Q: What does r2SCAN meta-GGA give for Hf<sub>2</sub>IrZn in P2<sub>1</sub>/m, monoclinic?
A: The V/N is 18.2 A^3/atom.

Q: What does r2SCAN meta-GGA give for CoInNbS<sub>3</sub> in P2<sub>1</sub>/m, monoclinic?
A: The DOS(E<sub>F</sub>) is 0.11 per eV per atom.

Q: What does r2SCAN meta-GGA give for RhGaAl2 in Cmcm?
A: The worst-axis ρ<sub>0λ</sub> is 20.5 ×10⁻¹⁶ Ω m².

Q: What does r²SCAN+rVV10 shifted to the HSE06 gap give for HfGeSe<sub>6</sub> in C2/m, monoclinic?
A: The index of refraction for 589 nm light polarized perpendicular to the bc-plane is 3.16, the refractive index n along [010] at λ = 589 nm is 4.18 and the RI at 589 nm (along c) is 4.40.

Q: What does r2SCAN meta-GGA give for KAgF5 in C2/m?
A: The mean Bader atomic volume of potassium is 18.8 Å^3, the mean Bader atomic volume of silver is 10.8 Å^3 and the mean Bader atomic volume of fluorine is 14.7 Å^3.

Q: What does r2SCAN meta-GGA give for MgSbAsO<sub>6</sub> in P-31c, trigonal?
A: The electron DOS mass m<sub>de</sub> is 0.36 m_0, the N<sub>c</sub> at 300 K is 5.4e+18 cm⁻³, the energy separation to the next conduction band is 1.30 eV, the effective hole mass is 5.2 m_0, the m<sub>h</sub>* (DOS) is 14 m_0 and the effective DOS N<sub>v</sub> (T = 300 K) is 1.3e+21 cm⁻³.

Q: What does r2SCAN meta-GGA give for V<sub>3</sub>Fe<sub>2</sub>Ga<sub>2</sub> in R-3m, rhombohedral?
A: The largest on-site spin moment (sphere-integrated) is 1.98 μ_B.

Task: estimate the r2SCAN meta-GGA result for Mg<sub>8</sub>RhIr<sub>2</sub> in Immm, orthorhombic.
Answer: real part of the dielectric function at 633 nm -6.4 and imaginary dielectric function ε<sub>2</sub>(633 nm) 20